DFT results

CoFe7 in R-3m, (11-20) facet, CoFe7-terminated, with CoFe7 beneath
functional: r2SCAN meta-GGA
work function: 4.90 eV

Nb4CrS8 in P6_3/mmc, (10-11) facet, terminated by half a layer of S, with 2 S and 4 Nb beneath
functional: r2SCAN meta-GGA
work function: 5.09 eV

AuPt3Sr2Si4 in P-4m2, (0 0 1) facet, Sr-terminated, with Pt beneath
functional: r2SCAN meta-GGA
work function: 2.17 eV

EuMo6S8 in P-1, (010) surface, ending in half a plane of Eu over S
functional: r2SCAN meta-GGA
work function: 4.58 eV

Al2Ni4Y3 in C2/m, (1 0 0) facet, Y-terminated, with Ni beneath
functional: r2SCAN meta-GGA
work function: 2.80 eV

RhMnSb in F-43m, (1 1 0) facet, RhMnSb-terminated, with RhMnSb beneath
functional: r2SCAN meta-GGA
work function: 4.41 eV

CoY2 in C2/m, (2 0 -1) facet, Y-terminated, with Y and Co beneath
functional: r2SCAN meta-GGA
work function: 3.30 eV

CaAgP in P-62m, (10-10) surface, ending in Ag over P
functional: r2SCAN meta-GGA
work function: 3.56 eV